First-principles data

hydroxylated monoclinic ZrO2(-111), with 4.5 bridging OH per nm², after replacing 4.5 OH per nm² by Cl, 1.33 nm² cell by r2SCAN+rVV10 (remark: from a provisional projection) => mean Cl-Zr ICOHP for added Cl bonded to 2 Zr -2.79 eV, ICOBI bond index of the Cl–Zr bonds, averaged over added Cl with Zr coordination number 2 0.45